Calculated properties

Compound, Space group, System, Functional, Remark, Result, experiment
TiP2Se6, Fdd2, -, r2SCANh, -, theoretical band gap 1.95 eV, -
BiRhRuO6, P21/c, -, r2SCAN+rVV10, -, energy of formation -1.15 eV per atom, -
AgMo2AsS3, Pm, -, r2SCAN+rVV10, -, volume 20.2 Å³ per atom, -
Mn2BiSb, Pnma, -, r2SCAN, -, density 7.96 g/cm³; energy above competing phases 4 meV/atom; cohesive energy 2.96 eV/atom; states at Fermi level 0.42 per eV per atom, -
Li2SiO3, Cmc21, -, G0W0 with the Bethe-Salpeter equation (from r2SCAN), "estimated for the indirect exciton, with the direct one at 8.12 eV", theoretical optical gap by G0W0 and the Bethe-Salpeter equation 7.76 eV, -
Zr2GeN4, Pnma, -, HSE06, -, energy of formation -1.11 eV per atom, -
Nb3Mn3GaGe2, P-62m, -, LDA, -, density 8.81 g/cm³; energy above competing phases 47 meV/atom; states at Fermi level 0.54 per eV per atom, -
Ni2ZrS4, P2/m, -, r2SCAN+rVV10, -, energy of formation -1.04 eV per atom, -
Ag2Fe2ZrO5, P-1, -, r2SCAN+U, -, density 6.54 g/cm³; energy above competing phases 134 meV/atom; states at Fermi level 0.05 per eV per atom, -
Ba3VO5, I4/mcm, -, r2SCAN+U, -, density 5.74 g/cm³; energy above competing phases -7 meV/atom, -
Th5Pt4Cd, P4/m, -, r2SCAN, -, energy of formation -1.05 eV per atom, -
Y3WN5, P6_3mc, no spin, r2SCAN, -, theoretical least direct gap 1.21 eV, -
Nd2CuRhO6, P21/c, -, r2SCAN, -, density 7.67 g/cm³, -
BaZn3O4, P6_522, -, r2SCAN, -, net moment 0.00 μB per atom, -
silicon disulfide (SiS2), P2_1/c, -, r2SCAN+rVV10, -, density 2.23 g/cm³; cohesive energy 4.41 eV/atom, "SiS2 (Ibam): cohesive energy = 4.21 eV per atom (heats of formation); SiS2 (orthorhombic, Ibam): density = 2.02 g/cm³"
NiPd2O3, Pm, -, r2SCAN+U, -, volume 11.5 Å³ per atom, -
La2TbTiO6, P2_1/c, -, r2SCAN+U, -, volume 14.0 Å³ per atom, -
Au2ScRuO6, Pc, -, r2SCAN, -, density 8.02 g/cm³; energy above competing phases 37 meV/atom; cohesive energy 4.78 eV/atom; states at Fermi level 0.12 per eV per atom, -
CuOsO3, R-3c, -, r2SCAN+U, -, net moment 0.00 μB per atom, -
NiPd2Zn(102), P4/mmm, -, r2SCAN, -, surface energy 1.55 J/m², -
TaNbC2, P6_3/mmc, -, r2SCAN, -, shear modulus 210 GPa; Young's modulus 519 GPa, -
Cs3AgO, P6_3/mmc, -, HSE06, -, theoretical least direct gap 2.24 eV, -
Pd2O(SO4), P2/m, -, r2SCAN+rVV10, -, energy of formation -0.96 eV per atom, -
HfMoMn4, F-43m, "double counting: fixed, bands: pbesol, kelvin: 600", "PBEsol+DMFT at 600 K with a fixed double counting, paramagnetic", -, "paramagnet's gap by DMFT 0.0 eV; mass enhancement by DMFT 1.58; electronic heat capacity coefficient γ by DMFT, per formula unit 32.2 mJ/(mol K²); paramagnet's largest lasting local moment along one axis by DMFT 0.63 μB; largest instantaneous local moment along one axis by DMFT 2.10 μB", -